Calculated properties

| Formula | Space group | Case | Functional | Ionization potential (IP) [eV] |
|---|---|---|---|---|
| Nb₂Ca₂O₇ | No. 162 | (10-10) face | r²SCAN | 5.83 |